## Mo2Zr Laves phase, substitutional Hf impurity at the Zr site, 12.5% Hf doping
PBEsol results
mean density of states in a window of roughly ±0.4 eV centred on EF: 0.611 states/eV per atom